1. initial intermediate in aqueous-phase Mo–O bond breaking by H3PO4 in the MoO2(OH)–OMoO2OH cluster model of MoO3, no further explicit waters, etchant at 1 mol/L, a path on which the metal first binds the new group; at this point: with the bond whole and a new group other than water on the metal: ωB97M-V/SMD//B3LYP-D4 WBI(Mo–O_leaving) 0.71, IAO charge on the central Mo atom 1.93 e, charge of the departing O atom in the intrinsic atomic orbital basis -0.78 e
2. first intermediate in the cleavage of the Mo–O bond of the MoO3 cluster model MoO2(OH)-OMoO2OH by HF2⁻ in water, 6 further explicit waters, etchant at 1 mol/L, a path on which the metal first binds the new group; at this point: with the bond whole and a new group other than water on the metal: ωB97M-V/SMD//B3LYP-D4 WBI(Mo–O_leaving) 0.70, IAO charge on the central Mo atom 1.92 e, charge of the departing O atom in the intrinsic atomic orbital basis -0.82 e, Wiberg bond index (WBI) for the new Mo-F bond 0.56